First-principles data

Task: estimate the r2SCAN with HSE06 band edges result for Pt3Mo on a-HfO2 (remark: a learned potential made the glass; doubtful).
Answer: p-SBH 3.15 eV

Q: What does r2SCAN with hybrid band edges give for amorphous B0.7Y0.3O1.5 on 4H-SiC (remark: a learned potential made the glass)?
A: The hole injection barrier is 3.03 eV.